{"formula": "tetragonal Pd3PbSn5 (001) surface", "sg": "P4/nmm", "xc": "DFT-r2SCAN", "surface energy [J/m2]": 0.60}